Simulation summary

stannite Cu2CdGeTe4(001) surface; r2SCAN (remark: may be polar); surface energy per unit area 0.77 J m⁻²